With DFT-PBE, we obtain for Cs4Ag3SrF12 [Im-3] a volume per atom of 20 Å³/atom. Calculations on Lu2B4O8(C2O4) [P-1, no. 2] with DFT-HSE06 yield a calculated bandgap energy of 5.0 eV. With DFT-r2SCAN, we obtain for NaSi2O4(OH) [Pc, no. 7] a density of 2.33 g/cc and a cohesive energy per atom of 5.51 eV/atom. Calculations on La2CI2 [R-3m, no. 166] with rev-vdW-DF2 yield a density of 5.80 g/cc. Calculations on Co3Si [P63/mmc, no. 194] with DFT-PBE yield a density of 8.12 g/cc, an energy above the lowest-energy combination of other phases of 68 meV per atom, a cohesive energy per atom of 5.17 eV/atom and a DOS at the Fermi level of 1.18 per eV per atom. Calculations on CuAlF5 [Pmmm, no. 47] with DFT-r2SCAN yield a magnetic moment per atom of 0.0 μB/atom. With r2SCAN+rVV10, we obtain for BaBeSi2Te6 [P1, no. 1] a calculated bandgap energy of 1.4 eV. Calculations on Th3Ni20B6 [Fm-3m, no. 225] with the learned potential PET-OMATPES, at its own relaxed structure and not DFT's yield a MLIP-relaxed volume of 11.10 Å³/atom, a MLFF-predicted E_form after MLFF relaxation of -0.325 eV/atom and a ML-potential decomposition energy (negative if stable, all structures relaxed with the same potential) of 65 meV per atom. With r2SCAN+rVV10, we obtain for defect chalcopyrite HgAl2Se4 [I-4, no. 82] an E_form of -0.8 eV/atom. Calculations on K2TaCl7 [C2/c, no. 15] with r2SCAN+rVV10 yield a volume per atom of 29 Å³/atom. With DFT-r2SCAN, we obtain for RbLaOsO4 [P4/nmm] an E_form of -2.1 eV/atom. With DFT-r2SCAN, we obtain for Na2Mn(SO4)F2 [P-1, no. 2] an energy above the lowest-energy combination of other phases of 8 meV per atom. With DFT-r2SCAN, we obtain for MnPtO4 [Fdd2, no. 43] a largest altermagnetic band splitting of 0.38 eV, an average altermagnetic spin splitting of 0.061 eV and an energy by which the lowest altermagnetic ordering is favored over its best non-AM competitor of 3.3 meV per magnetic atom. With DFT-r2SCAN, we obtain for Na2FeSnS4 [I-4, no. 82] a volume per atom of 25 Å³/atom. With DFT-PBE, we obtain for ThUCd6 [P-6m2, no. 187] a highest magnetic moment on any atom of 2.62 μB, a μ_0M of 0.00 T, a magnitude of the spin polarization at the Fermi level of 0.0 % and an energy gain of the FM state over the most stable alternative spin configuration of -79 meV per magnetic atom. With DFT-r2SCAN, we obtain for V2O5 [P-3m1] a density of 2.25 g/cc and a cohesive energy per atom of 5.78 eV/atom. When V2O5 (Pmmn) is measured, the density is 3.357 g/cm³ and the cohesive energy is 5.68 eV per atom (atomization enthalpy at 298 K, from measured heats, thermochemical cycle).